DFT results

Compound, Space group, System, Theory, Remark, Result, experimental value
Mg₂Zn₅CdO₈, P1, -, AM05, -, electron band mass 0.20 m_e, -
Sr₄InBi, P4mm, -, PBE+SOC, doubtful, average DOS within approximately ±0.4 eV of the Fermi level 0.684 states/eV per atom, -
RuFe2, Fmmm, "(100) surface, 7.2 Å film", DFT-PBE, -, calculated Eg 0.00 eV, -
Y₂ScInN₄, R-3m, "(11-20) face, 6.8 Å thin film", DFT-PBE, -, specific surface energy 1.81 J m⁻², -
Sb2SSeTe, R3m, "sheet, 2 layers", PBEsol+D3, doubtful, electron affinity χ 4.37 eV, -
SiSn, Cm, "neutral interstitial oxygen atom (Oᵢ), in the silicon-rich limit, using a cell of 30 atoms", DFT-PBEsol, -, formation enthalpy -3.85 eV, -
Mo₂AsP, Pmn2₁, -, MACE-MPA-0 (machine-learned potential), -, G_VRH 114.0 GPa; isotropic Young's modulus in the Voigt–Reuss–Hill (VRH) scheme 289.7 GPa; νH 0.270; polycrystalline longitudinal elastic wave velocity vl 6.707 km/s; vt (polycrystal) 3.765 km/s; Debye temperature (elastic) 501.8 K, -
2H-TaSe₂, P6₃/mmc, "neutral interstitial oxygen atom (Oᵢ), supercell size: 24 atoms", r2SCAN+D3(BJ), -, average DOS within approximately ±0.4 eV of the Fermi level 0.405 states/eV per atom, -
PbSi₃Ge₄, P-43m, -, DFT-PBE, -, mean atomic volume 24.4 Å^3/atom, -
trigonal Te, P3₁21, "(0001) face, 6.0 Å thin film", BLYP, -, ionization potential 5.08 eV, Te (P3121): ionisation energy 4.9 eV (photoemission threshold)
SiCO₄, Cc, "(0 1 0) face, 3.9 Å thin film", DFT-PBE, -, electron affinity χ 2.20 eV, -
HgZrS3, R-3c, -, WC, -, hole conductivity effective mass (directional harmonic mean) 0.536 m_e, -
TiMoN₂, P-3m1, "(10-10) face, 12.2 Å thin film", DFT-PBEsol, doubtful: it includes the strain energy of another functional's geometry, specific surface energy 2.29 J m⁻², -
RbBH4, -, "(001) film, about 10 Å thick (on the ordered crystal's own axes)", DFT (r2SCAN), -, ionization potential 6.86 eV, -
TlGeF₃, P2₁/m, "free-standing 2D crystal, 2 monolayers", rev-vdW-DF2, -, hole conductivity effective mass (directional harmonic mean) 1.119 m_e, -
chalcopyrite CuGaSe₂, -, "(1 1 0) face, 13.8 Å thin film", DFT-PBEsol, -, nearest-neighbor distance averaged over all atoms 2.368 Å; slab thickness between the outermost nuclei 12.51 Å; shortest nearest-neighbor distance 2.304 Å, -
In₂BSb₃, Imm2, -, DFT-PBEsol, -, unit-cell parameter a 4.224 Å; unit-cell edge length b 12.85 Å; lattice parameter c 6.211 Å; mass density 5.965 g/cc; nearest-neighbor distance averaged over all atoms 2.469 Å; shortest nearest-neighbor distance 2.273 Å, -
In₂Ga₃AlP₆, Cm, -, RPBE, doubtful: it includes the strain energy of another functional's geometry, formation enthalpy -0.38 eV atom⁻¹, -
PrAu₂Al₂, P4/nmm, -, DFT-PBEsol, -, formation enthalpy -0.70 eV atom⁻¹, -
YScSi₂O₇, C2, "substitutional aluminum impurity at the silicon site (Al(Si)), sublattice concentration 1/6", r2SCAN+D3(BJ)-ATM, -, net magnetic moment of the simulation cell (spin only) 1 μB; maximum atom-resolved spin moment 0.541 μB, -
SnS₂, Fd-3m, "(0 0 1) face, 10.4 Å thin film", DFT-PBEsol, -, nearest-neighbor distance averaged over all atoms 2.521 Å; slab thickness between the outermost nuclei 8.250 Å; shortest nearest-neighbor distance 2.463 Å, -
GaAl2As3, P3m1, "neutral As vacancy (next to 3 Al and 1 Ga), under +1% of biaxial strain in the (0001) plane ({111} on the underlying cubic axes), 54-atom cell", DFT (LDA), doubtful, net magnetic moment of the simulation cell (spin only) 0.247 μB; maximum atom-resolved spin moment 0.035 μB, -
K₂TaNbO₆, I4mm, -, DFT-PBEsol, -, mean electronic dielectric constant ε∞ 5.744; n∞ (orientational average) 2.397, "KTa0.5Nb0.5O3 (alloy): refractive index 2.275 (film, at 488 nm)"
pyrite CuTe₂, -, "neutral copper on the tellurium site (Cu(Te)), in the tellurium-rich limit, using a cell of 24 atoms", DFT-PBE, -, formation enthalpy 0.80 eV, -
Si₃Ge₂Sn, P3m1, -, hybrid DFT (HSE06), -, calculated Eg (direct) 0.716 eV, -
MgHf2O5, Cmcm, "(001) surface, 15.5 Å film", DFT (LDA), -, electron affinity χ 2.13 eV, -
Li2PdIn, F-43m, "(110) surface, 8.9 Å film", DFT-PBEsol, -, WF 4.00 eV, -
Ga₂TeSe, -, free-standing 2D crystal, DFT-PBE, doubtful, ionization potential 5.60 eV, -
Ga2Al3P3As2, Imm2, "neutral Ga-on-Al antisite (site 2 of 2), 30-atom cell", DFT-PBE, -, average outward relaxation of the first-neighbor shell around the defect 0.007 Å; maximum host-atom displacement 0.010 Å, -
MoPb₂, P6₂22, "(0001) face, 10.1 Å thin film", DFT-PBEsol, -, nearest-neighbor distance averaged over all atoms 2.707 Å; slab thickness between the outermost nuclei 8.460 Å; shortest nearest-neighbor distance 2.257 Å, -
VNbO₄, I4₁md, "(1 1 0) face, 4.7 Å thin film", DFT-PBEsol, -, specific surface energy 1.06 J m⁻², -
CaNi₂P₂, I4/mmm, "(1 0 0) face, 7.7 Å thin film", DFT-PBE, -, WF 3.94 eV, -